an O vacancy with added 2 F near the interface of amorphous HfO2 on amorphous InGa3Zn2O8 (5.8 Å into the amorphous HfO2 from interface 1) was studied in r2SCAN (remark: one site in one model; a lower structure may be missing; not checked against measurements), where its binding energy (positive if bound) relative to 2 separate atoms of interstitial F 4.0 Å into the amorphous HfO2 (Fermi level at the VBM of amorphous InGa3Zn2O8) equals 1.50 eV.